DFT results

crystal  space group  method  formation energy [eV/atom]
Ag(HF2)F2  Cmcm  r²SCAN+rVV10  -1.30
TmNi10Si2  P4/nmm  r2SCAN  -0.43
AcGaAlH  P3m1  r2SCAN  -0.64
WMoCr  Amm2  r2SCAN  0.15
La3IrIn3Sn2  P-62m  r2SCAN  -0.81
NiPdTeO6  P42nm  r²SCAN+U  -1.01
In3BiSe  P21/m  r²SCAN+rVV10  -0.22
Rb2CoO3  Cmce  r²SCAN+U  -1.40
LaPt2Ga5  Immm  r2SCAN  -0.77
EuNpO4  C2/c  r2SCAN  -3.38
Sr2PtSi3  P6/mmm  r2SCAN  -0.82
BaNb3S6  P63/mcm  r2SCAN  -1.61
Ta3Co20B6  Fm-3m  r2SCAN  -0.23
C10H10Cl2N2S2Zn  C2/c  r²SCAN+rVV10  -0.21
RbK2Sn2Cl7  Imm2  r²SCAN+rVV10  -1.72
C8H16MnN8O6  P21/c  r²SCAN+rVV10  -0.45
Ni14AlAs  P4/mmm  r2SCAN  -0.11
Cs5OBrCl2  Immm  r²SCAN+rVV10  -1.85
Cr5Pt3  Cmmm  r2SCAN  -0.34
Ba5Si2N6  P212121  r2SCAN  -1.09
Zr5CuGe3  P63/mcm  r2SCAN  -0.74
CaAl5  P6/mmm  r2SCAN  -0.14
ZrV2B4  Immm  r2SCAN  -0.85
ordered Cs0.5Rb0.5CdF3  P4/mmm  r2SCAN  -2.72